DFT results

trigonal Cd3Hg3Se2Te4 (space group P3m1) | Stillinger-Weber (force field) | volume per atom: 31.8 Å³/atom